At the r²SCAN+rVV10 level, Re_5/m-HfO2(-111) (clean surface) (remark: this method missed its lab check; reactions weren't searched for, so a lower one may exist) shows an energy of the surface-bond-breaking configuration relative to the lowest-energy intact configuration of -0.03 eV. According to BEEF-vdW on rescaled rev-vdW-DF2 geometries, a layer of atomically adsorbed N on the Al-terminated Al3Ta(110) face (nitrogen coverage 4.3 nm⁻²) (remark: the same calculation in rev-vdW-DF2 missed its lab check on pure metals) has a per-N average adsorption energy relative to gaseous NH3 minus 3/2 gaseous H2, negative if exothermic of 0.16 eV. At the r²SCAN + T-matrix and Boltzmann transport level, Al on C's site in 4H-SiC [P63mc] (4H polytype, hexagonal (h) C site, charge +4, 1 unpaired electron, Al relaxed off the site, like an interstitial beside a vacancy, no free-carrier scattering, 1e20 defects/cm³) (remark: this method missed its lab check on dopants that give free carriers; leaves out scattering by the defect's spin or reorientation; rough, as its electronic state depends on the k-points) shows a mean phonon-defect scattering rate at 2 THz (mass perturbation only) of 0.021 ns⁻¹, a mean phonon-defect scattering rate at 3 THz (mass perturbation only) of 0.11 ns⁻¹, a mean phonon-defect scattering rate at 4 THz (mass perturbation only) of 0.38 ns⁻¹, a mean phonon-defect scattering rate at 6 THz (mass perturbation only) of 2.5 ns⁻¹, a mean phonon-defect scattering rate at 8 THz (mass perturbation only) of 15 ns⁻¹ and a mean phonon-defect scattering rate at 12 THz (mass perturbation only) of 11 ns⁻¹. According to TASK on r²SCAN geometries, wurtzite-phase CdS (P6_3mc) with an I concentration of 5.5×10²⁰ cm⁻³ (2.78% of the S sites) (periodically repeated neutral impurity, at the pure host's r2SCAN+rVV10 lattice constants, SOC not included) (remark: not checked against measurements) has an electron Fermi energy (EF − Ec) from the unperturbed host band structure at the same carrier concentration of 0.822 eV and a Fermi-level density of states N(EF) for the same number of electrons in rigid host bands of 1.3e+21 per eV per cm³. According to r2SCAN, the sulfur-nitrogen pair (S_{O}–N_{O}) in quartz (SiO2) [P3221, trigonal] (global-minimum configuration found for each charge state) (remark: the supercell may bias an open shell's anisotropy; not checked against measurements) has a slope of the defect formation energy versus biaxial strain in the (001) plane (tensile positive) for charge state 0 of -102 meV/%, a minimum ∂E_form/∂ε over orientations, uniaxial tension along [100] with lateral relaxation, charge state 0 of -60 meV/% and a strain derivative of the defect formation energy for uniaxial stress along [100] (tensile strain positive), charge state 0, maximum over defect orientations of -33 meV/%. According to HSE06, an O atom (bonded to 2 Ga at 1.77 to 1.82 Å with an angle of 144°; 1.1 Å into the β-Ga2O3 from the interface) in a stack of a-SiO2 on (001)-oriented β-Ga2O3 (remark: one small model of the interface) has an IAO-derived net atomic charge q(O) in the ground state of -0.78 e. At the DD-PBE0 on HSE06 geometries level, the magnesium-magnesium pair (Mg_{Al}–Mg_{Al}) in θ-Al2O3 (charge 0, spin 1, on the Al site with 6 O at a mean 1.93 Å and the Al site with 6 O at a mean 1.93 Å, about Ci symmetry, nucleus: Al with 4 O at 1.73 to 1.82 Å, 1.82 Å from the atom with the most spin, mean of 2 alike) (remark: the isotropic part lacks core polarization) shows an a_iso(²⁷Al) of -11.9 MHz and a b(²⁷Al) = (A∥ − A_iso)/2 of 0.79 MHz. According to HSE06 on r²SCAN+rVV10 geometries, layered hexagonal (held flat) GaN with Sr on 4.17% of the cation sites and Sn on 4.17% of the cation sites (stress-free, one quasi-random Ga44Sr2Sn2N48 cell) (remark: not checked against measurements) has an energy difference from the wurtzite phase, E − E_wurtzite of 458.4 meV per formula unit.